First-principles data

Mo (space group Im-3m, no. 229), randomly placed Ag atoms on Mo sites, 12.0 per 100 lattice sites
functional: DFT (PBEsol)
typical nearest-neighbour Ag–Ag separation: 2.89 Å
typical distance d(Ag–Mo) to the closest Mo atom: 2.74 Å
typical nearest-neighbour Mo–Mo separation: 2.64 Å